DFT results

Crystal  Symmetry  Case  Functional  Remark  Result
(110) chalcopyrite copper aluminium disulphide surface  #122  7.5 Å thick  GGA-PBE  -  IP 5.5 eV
(11-20) ZnHgCd3Te5 surface  #160  9.2 Å thick  GGA-PBE  -  surface energy 0.2 J m-2
InPd2Sb  #123  point defect v_Sb^{0}, simulation box of 32 atoms  GGA-PBEsol  -  mean outward relaxation of the nearest neighbours around the defect 0.022 Å; greatest distance moved by any host atom 0.178 Å
NbZrTi2O8  #21  -  SevenNet-l3i5 (machine-learned potential)  -  atomic volume 13 Å³/atom
ordered PbS0.75Se0.25  #166  -  HSE06  -  calculated largest gap near EF 0.749 eV; calculated energy gap between occupied and unoccupied states 0.749 eV
Al6SbAs5  #157  -  GGA-PBE  doubtful: it includes the strain energy of another functional's geometry  ΔH_mix relative to AlSb (P63mc) and AlAs (P63mc) 12.41 meV per atom
NbHf2AlO8  #82  -  GGA-PBE  -  calculated bandgap 3.0 eV
LaRu3SiSb  P-6m2  (11-20) surface, 11.5 Å film  optB88-vdW  doubtful: it includes the strain energy of another functional's geometry  surface energy 1.5 J m-2